HfSeTe, sheet, two monolayers stacked with a 180° twist, tellurium above tellurium by PBE => electronic DOS in a window of about ±0.2 eV centered on the Fermi energy 0.221 states/eV per atom
trigonal GeNbCSn [P3m1] by PET-MAD-S 1.6 (machine-learned potential) (remark: doubtful: it relaxed to a cell whose proportions differ from the given one's by over 8%) => c$_{44}$ 25.89 GPa, Γ-point frequency of the computational cell's topmost phonon branch 613.6 cm-1
TiNbCu2Al4 [P-4m2] by revPBE => calculated band-gap energy 0.00 eV
Ge2SbBiSe5, sheet, two layers, parallel, Se over Se by rev-vdW-DF2 => calculated band-gap energy 0.56 eV
HfZrO4 [Pmma], 2 + 2 superlattice by PBE => average electronic part of the relative permittivity 4.259
rhombohedral CoPd$_{2}$Ni$_{2}$ [R3m] by PBEsol => magnetic moment per atom 0.73 μ_B/atom
NaLiNb2O6 [R3], 2 + 2 superlattice by vdW-DF-C09 => cell volume per atom 11.4 Å3/atom
ordered In$_{0.5}$Ga$_{0.5}$Te, sheet, two monolayers stacked with a 180° twist, tellurium above tellurium by PBEsol+D3 => calculated band-gap energy 1.14 eV
Ta₂MoWCN [#6], 1/1 SL by SCAN => calculated band-gap energy 0.00 eV
orthorhombic ordered Ta$_{0.5}$Nb$_{0.5}$C [Pmm2] by PBE (remark: doubtful: it includes the strain energy of another functional's geometry) => formation energy per atom -0.23 eV atom⁻¹
Co4AgAuZn2 [P21/m], 2 + 2 superlattice by LDA => magnetic moment per atom 0.66 μ_B/atom
hexagonal ordered LaBr$_{1.5}$Cl$_{1.5}$ [P$\bar{6}$], superlattice with 1/1 periodicity by MS2 => formation energy per atom -2.39 eV atom⁻¹
CrPCl, sheet by PET-OMat-S (machine-learned potential) (remark: doubtful: it includes the strain energy of another functional's geometry) => formation energy per atom -0.36 eV atom⁻¹
tetragonal HfBiZn [P4/mmm], superlattice with 1/1 periodicity by r²SCAN => mass per unit volume 10.98 g/cc, average nearest-neighbor distance 3.048 Å, a-axis lattice constant 3.255 Å, c lattice constant 12.93 Å, avg. distance from Bi to its 4 NNs 3.214 Å, avg. distance from Hf to its 4 NNs 2.868 Å
WSeTe, sheet, bilayer, parallel stacking, Te above a hollow site by PW91 (remark: doubtful) => electron affinity (EA) 4.31 eV
tetragonal Mn$_{2}$NiCuBi$_{2}$ [P$\bar{4}$m2] by SevenNet-0 (machine-learned potential) => cell volume per atom 19.9 Å3/atom